First-principles data

| compound | system | theory | remark | adsorption energy before reaction (negative if bound) [eV] | reaction energy (from the separated reactants to the separated products) [eV] | reaction energy (from the separated reactants to the adsorbed products, before desorption) [eV] | desorption energy of the gaseous product [eV] |
|---|---|---|---|---|---|---|---|
| Si(111) with a single hydrogen atom chemisorbed on each first-layer silicon atom | etch step (*Si)SiI3 + HCl(g) → *SiH + SiI3Cl(g) (HCl breaking the last Si-Si back bond), 1.15 nm² surface cell | HSE06-D3(BJ)//r²SCAN+rVV10 with a ωB97M-V cluster correction | not checked against measurements | -0.23 | -0.19 | -0.72 | 0.53 |